At the ωB97M-V//ωB97X-D3(BJ) level, gaseous BrNO (name: nitrosyl bromide) shows a N 2p share of the extra electron's orbital in the fragmented anion of 62 %, a O 2p share of the extra electron's orbital in the fragmented anion of 37 % and a root-mean-square radius of the extra electron's orbital in the fragmented anion of 1.1 Å.